| formula | space group | system | functional | result |
|---|---|---|---|---|
| Ru$_2$PbO$_6$ | P$\bar{3}$1m | - | SevenNet-l3i5 (machine-learned potential) | minimum optical phonon frequency ω$_{min}$ at the Γ point (imaginary modes negative) 73.54 1/cm |
| Al4NAsSb2 | R3m | - | r²SCAN | minimum optical phonon frequency ω$_{min}$ at the Γ point (imaginary modes negative) -109.9 1/cm |
| CdLi$_2$SiSe$_2$STe | Cm | ε$_{biax}$ = +2.4% in the (001) plane, all other strains zero | r²SCAN | minimum optical phonon frequency ω$_{min}$ at the Γ point (imaginary modes negative) 56.86 1/cm; relative permittivity ε$_r$ (electronic contribution, averaged over directions) 5.383; static refractive index n(0) averaged over directions 2.320 |
| Mg3Au4Al | P4/mmm | - | PET-OMat-S (machine-learned potential) | minimum optical phonon frequency ω$_{min}$ at the Γ point (imaginary modes negative) 37.85 1/cm |
| RbCa2Cl5 | Immm | +2.4% shear strain between [010] and [100] | LDA | minimum optical phonon frequency ω$_{min}$ at the Γ point (imaginary modes negative) 52.35 1/cm |
| Hf$_2$S (dihafnium sulfide) | P6$_3$/mmc | -1.2% uniaxial strain parallel to [11$\bar{2}$0] | HSE06 | minimum optical phonon frequency ω$_{min}$ at the Γ point (imaginary modes negative) 80.27 1/cm |
| MoNbN | P4/nmm | - | HISS | minimum optical phonon frequency ω$_{min}$ at the Γ point (imaginary modes negative) 150.7 1/cm |
| ZnZrSc$_2$ | P4/mmm | - | HSE06 | minimum optical phonon frequency ω$_{min}$ at the Γ point (imaginary modes negative) 119.5 1/cm |
| Hf$_3$Se$_2$ | I4/mmm | +1.5% uniaxial strain parallel to [110] | HSE06+D3(BJ) | minimum optical phonon frequency ω$_{min}$ at the Γ point (imaginary modes negative) 80.53 1/cm |
| PdNi5 | Cmmm | - | MACE-MPA-0 (machine-learned potential) | minimum optical phonon frequency ω$_{min}$ at the Γ point (imaginary modes negative) 142.8 1/cm |
| Al$_2$AgO$_3$Br | Cm | with the lattice vectors of AgAl$_2$O$_3$I | PBEsol | minimum optical phonon frequency ω$_{min}$ at the Γ point (imaginary modes negative) 24.51 1/cm |
| Zr2SnPtSe8 | P3m1 | +2% biaxial strain in the (0001) plane | rVV10 | minimum optical phonon frequency ω$_{min}$ at the Γ point (imaginary modes negative) 16.72 1/cm |
| L12 Ni$_3$Mn | - | uniaxially strained by +2% along [110], zero transverse strain | r²SCAN | minimum optical phonon frequency ω$_{min}$ at the Γ point (imaginary modes negative) 202.7 1/cm |
| GaCu$_4$La | Cmmm | - | PET-OMAD-S (machine-learned potential) | minimum optical phonon frequency ω$_{min}$ at the Γ point (imaginary modes negative) 48.89 1/cm |
| palmierite-type strontium orthovanadate | - | ε$_{biax}$ = +3% in the (10$\bar{1}$0) plane, all other strains zero | PBEsol | minimum optical phonon frequency ω$_{min}$ at the Γ point (imaginary modes negative) -86.52 1/cm; relative permittivity ε$_r$ (electronic contribution, averaged over directions) 3.791; static refractive index n(0) averaged over directions 1.947 |
| CrV$_7$ | I4/mmm | - | HSE06 | minimum optical phonon frequency ω$_{min}$ at the Γ point (imaginary modes negative) 106.4 1/cm |